First-principles data

formula & case & theory & remark & log10 uptake rate on Cu(111) minus log10 uptake rate on SiO2 at 150 °C \\
\hline
clean copper (111) versus OH-terminated amorphous SiO2 (4.1 OH/nm²) & initial uptake of bis(cyclopentadienyl)cobalt after the inhibitor acetic acid (100 Pa; a layer with a one-molecule gap in each cell wherever it stays), precursor pressure at the surface 10 Pa & transition-state theory on optB88-vdW//r2SCAN+rVV10 (no better than guessing on published processes) & r2SCAN+rVV10 missed its lab check on sticking probabilities; first steps on ideal surfaces, not a film's selectivity; one patch of a glass that a learned potential made; the slab has a lower form; this approach missed its lab check on selectivity; uptake on Cu(111) is rough & -6.3 \\